AlSc2GaN4 (space group P2/m) by r²SCAN+rVV10 => calculated bandgap energy 1.50 eV
Ba2SrAu (space group P4/mmm) by HSE12 => average DOS within approximately ±0.4 eV of the Fermi level 0.817 states/eV per atom
SrMg2Sn2 (space group P4/nmm), neutral Sn_{Mg} center (5-fold site), 30-atom host supercell, chemical potentials taken from the elemental phases by HSE06 (remark: doubtful: it includes the strain energy of another functional's geometry) => defect formation energy 0.90 eV
Fe3Co8Ga5 (space group R-3m) by r²SCAN+rVV10 => average DOS within approximately ±0.4 eV of the Fermi level 0.482 states/eV per atom, spin polarisation of the electronic states near the Fermi level -14.41 %, largest single-site spin moment (m_max) 2.996 μ_B